| formula | space group | system | functional | remark | result |
|---|---|---|---|---|---|
| vanadium disilicide (VSi₂) | P6₂22 | boron interstitial, p(B₂H₆) = p(H₂) = 1 bar, assuming no compound formation | r2SCAN | not checked against measurements | log10 of the solubility in B atoms per host atom (100 °C) -12.4; log10 of the solubility in B atoms per host atom (400 °C) -4.9 |
| gold (Au) | Fm3̄m | boron interstitial, p(B₂H₆) = p(H₂) = 1 bar, assuming no compound formation | r2SCAN | this method missed its lab check on heats of solution | log10 of the solubility in B atoms per host atom (100 °C) -19.2; log10 of the solubility in B atoms per host atom (400 °C) -8.2; log10 of the solubility in B atoms per host atom (800 °C) -3.0 |